Simulation summary

r2SCAN+rVV10 predicts that the etch step (*O)3SiF + HF(g) → (*O)2SiF2 + *OH (HF breaking the Si-O back bond; biaxially strained by -2%) on (101) surface of α-cristobalite SiO2 with a single-silanol density of 4.9 nm⁻² (1.57 nm² cell) (remark: charges from the smooth valence density) has an AIM atomic charge of the reacting O at the TS geometry of -1.57 e, an AIM atomic charge of the reacting Si at the TS geometry of 3.27 e, an AIM atomic charge of the reacting F at the TS geometry of -0.80 e and an AIM atomic charge of the reacting H at the TS geometry of 0.69 e.